First-principles data

DD-PBE0 on HSE06 geometries gives the V_N-Ge_Al complex in wurtzite AlN in P63mc (charge -3, spin 1/2, about Cs symmetry, nucleus: Al with 3 N at 1.90 to 1.93 Å and 1 Ge at 2.34 Å, 2.34 Å from the atom with the most spin, mean of 2 alike) an e²qQ/h of ²⁷Al of -5.23 MHz and a ∫(ρ↑ − ρ↓) dV over the atom's Voronoi cell of 0.110 electrons.